{"compound": "AlO4Ru", "space_group": "P21/c, No. 14", "system": "C_{i}", "method": "r²SCAN", "volume change on inserting one C atom [Å3]": 8.0, "change in total cell magnetisation on addition of one carbon atom [μB]": 2}
{"compound": "CuC3N7H2", "space_group": "P21/c", "method": "HSE", "calculated direct gap Eg^dir [eV]": 3.64}
{"compound": "Ge2Se6Si", "space_group": "I-42d, No. 122", "method": "HSE", "calculated direct gap Eg^dir [eV]": 2.64, "calculated band gap with SOC [eV]": 2.46}
{"compound": "Au2Ca5", "space_group": "C2/c, No. 15", "method": "r²SCAN", "calculated band-gap energy [eV]": 0.00}